DFT results

| Formula | Space group | Functional | Remark | Formation energy [eV per atom] |
|---|---|---|---|---|
| Na2LaBiTe4 | P2/m | hybrid DFT (HSE06) | doubtful: it includes the strain energy of another functional's geometry | -1.11 |
| AlWCN | P3m1 | RPA@r2SCAN | - | -0.24 |
| ordered Ti2BiSb0.5As2.5 | Pm | DFT-PBEsol | - | -0.46 |
| IrCu2Al | P2/m | r2SCAN+SOC | - | -0.34 |
| Al6N2P3As | P3m1 | BEEF-vdW | - | -0.56 |
| BaHfS3 | R-3c | r2SCAN+D3(BJ)-ATM | - | -2.23 |
| Al2InGaN4 | Amm2 | DFT (r2SCAN) | - | -0.92 |
| Ru2Pd4NiPtGe4 | I-42m | DFT (LDA) | doubtful: it includes the strain energy of another functional's geometry | -0.28 |
| SrMgO2 | P3121 | hybrid DFT (HSE06) | - | -2.67 |
| TaAgAl | P4/nmm | DFT (r2SCAN) | - | -0.06 |
| RuPdGaAl | F-43m | r2SCAN+D3(BJ)-ATM | - | -0.66 |
| La2Pd3NiAl2 | P3m1 | r2SCAN+rVV10 | doubtful: it includes the strain energy of another functional's geometry | -0.78 |
| Cu2HgO4 | I41/amd | r2SCAN+D4 | - | -0.54 |
| Ca3MgCuAg | I4/mmm | DFT-PBEsol | - | -0.11 |
| Nb4Mo | I4/m | hybrid DFT (HSE06) | - | -0.06 |
| TiAgAu | I4mm | AM05 | - | -0.25 |